Simulation summary

1. Er2MnGa10 [I4/mmm]: PBE lattice constant a 4.202 Å, lattice constant c 28.21 Å
2. ordered Ba0.5Sr0.5Au5 [P6/mmm]: PBEsol lattice constant a 5.634 Å, lattice constant c 9.173 Å, density 14.45 g/cm³, mean distance to the nearest neighbour 2.880 Å
3. NaNbO3 (sodium niobate) [R3m]: PBEsol lattice constant a 5.567 Å, lattice constant c 6.884 Å, density 4.419 g/cm³, mean distance to the nearest neighbour 2.004 Å, shortest distance from Na to its first shell of neighbours 2.524 Å, longest distance from Na to its first shell of neighbours 2.524 Å [measured: NaNbO3 (orthorhombic, Pbcm): density = 4.55 g/cm³]
4. ordered Ga0.75Al0.25As0.75Sb0.25 [Cm], +0.8% uniaxial strain along [001]: r2SCAN lattice constant a 13.56 Å, lattice constant b 4.085 Å, lattice constant c 7.148 Å, density 4.962 g/cm³, mean distance to the nearest neighbour 2.478 Å, shortest distance from As to its first shell of neighbours 2.443 Å
5. L10 NiCu [P4/mmm]: LDA lattice constant a 2.439 Å, lattice constant c 3.509 Å, density 9.722 g/cm³, mean distance to the nearest neighbour 2.439 Å
6. YTaO4 (yttrium tantalate) [P-4m2], at 1.5 GPa: PBEsol lattice constant a 3.549 Å, lattice constant c 5.315 Å, density 8.281 g/cm³, mean distance to the nearest neighbour 2.096 Å, shortest distance from Ta to its first shell of neighbours 2.022 Å, longest distance from Ta to its first shell of neighbours 2.265 Å [measured: YTaO4 (phase not stated) at ambient pressure: density = 7.5 g/cm³ (Nb-activated phosphor)]
7. ordered Mg0.5Zn0.5O [P3m1], -2.4% uniaxial strain along [11-20]: PBE lattice constant a 3.303 Å, lattice constant c 5.245 Å, density 4.147 g/cm³, mean distance to the nearest neighbour 1.989 Å, shortest distance from O to its first shell of neighbours 1.976 Å, longest distance from O to its first shell of neighbours 2.006 Å
8. ZrHf2NbN4 [Cmmm], +2.4% uniaxial strain along [010]: PBEsol lattice constant a 6.308 Å, lattice constant b 9.181 Å, lattice constant c 3.157 Å, density 10.85 g/cm³, mean distance to the nearest neighbour 2.229 Å, shortest distance from Hf to its first shell of neighbours 2.231 Å